Calculated properties

At the r²SCAN molecular dynamics level, one impact of a neutral 5 eV Ar atom on (0001)-oriented graphite (polar angle of incidence 45°, impact parameters of 1.90 Å and 1.47 Å with respect to two first-layer C atoms, surface temperature 0 K) (remark: not checked against measurements; the total energy wasn't well conserved; one trajectory, not a mean) shows a reflected Ar kinetic energy of 2.76 eV and a retained energy fraction of reflected Ar of 55.2 %.
At the r²SCAN+rVV10 level, a shorted capacitor of tetragonal (P4mm) BaTiO3 (001) between Ni-ended NiAl(001) electrodes (16 cation planes thick, ending in TiO2 below and BaO above, CsCl-type NiAl strained to fit the film, abrupt single-domain model, polarized toward the top interface, reached by spontaneous reversal from the opposite polarity, at the interface that the polarization points toward) (remark: not checked against measurements) shows a Ba(film)–Ni(electrode) contacts per unit interface area of 31.8 per nm², a shortest distance from a film barium atom to an electrode nickel atom of 2.85 Å and an average Ba–Ni contact length (Ba in the film, Ni in the electrode) of 3.68 Å.
According to PBE0-D3(BJ)//ωB97M-V, the gas-phase reaction Zr(OiPr)4 → ZrH(OiPr)3 + Me2CO (remark: not checked against measurements; the saddle lies below the separated products) has a ΔH‡_298K for a single step of 185.3 kJ mol⁻¹.
According to r²SCAN, a zinc atom occupying a tantalum lattice site in cubic tantalum carbide (TaC) (Fm3̄m, No. 225) (remark: not checked against measurements) has a solution energy of Zn relative to bulk Zn and bulk Ta of 3.43 eV.